Calculated properties

Calculations on a neutral Ga monovacancy (VGa) (site 3 of 6) in Ga6PAs3Sb2 (#25) (vs. pure elements, 24 atoms/cell) with GGA-PBE yield a formation enthalpy of 3.2 eV.

With revTPSS, we obtain for the (11-20) face of B3As2Sb (#156) (film 7.0 angstroms in thickness) a VBM depth below vacuum of 5.0 eV.